Simulation summary

Al4C2SSe (space group I-4), +3.6% shear, axes [100] and [001] | HSE | computed energy band gap: 2.21 eV